Computed values

Crystal, Space group, Case, Method, Remark, Result
Sr2MgAs2, Cmc21, at 600 K, r²SCAN+rVV10, -, κ_ph 1.4 W/(m K); lattice contribution to thermal conductivity in the isotopically pure limit 1.4 W/(m K); lattice thermal conductivity of a polycrystal with 100 nm grains 1.1 W/(m K); thermal diffusivity α (lattice only) 0.98 mm²/s; isochoric heat capacity per unit volume 1.44 MJ/(m³ K); mode-heat-capacity-weighted average anharmonic linewidth as a percentage of frequency 3.0
Cd₂GeAs₄, "Pnma, No. 62", electron carriers, r²SCAN + SOC, "The undoped crystal's own electrons and holes change the coefficient by 10 μV/K or more up to 10¹⁸ per cm³ at 600 K and up to 10¹⁹ at 900 K, and the second set's often at heavier doping and lower temperature too. Those values hang on the gap, and on giving electrons and holes the same relaxation time. r2SCAN usually makes a gap too narrow. HSE06 gives these bands a gap of 0.66 eV", absolute Seebeck coefficient S(T = 300 K) at doping level N = 1e+18 cm⁻³ -321 μV K⁻¹; absolute Seebeck coefficient S(T = 300 K) at doping level N = 1e+19 cm⁻³ -153 μV K⁻¹; absolute Seebeck coefficient S(T = 300 K) at doping level N = 1e+20 cm⁻³ -87 μV K⁻¹; absolute Seebeck coefficient S(T = 300 K) at doping level N = 1e+21 cm⁻³ -18 μV K⁻¹